Calculated properties

Within DFT (PBEsol), FeNiPt2 [P4/mmm] is found to have a ρ_calc of 15.91 g/cm³, a mean nearest-neighbour distance of 2.631 Å, an average distance from Ni to its 12 nearest neighbors of 2.652 Å and an average distance from Pt to its 12 nearest neighbors of 2.652 Å. In the lab, FeNiPt2 (P4/mmm) shows a density of 15.39 g/cm³ (ferronickelplatinum, calculated from X-ray cell).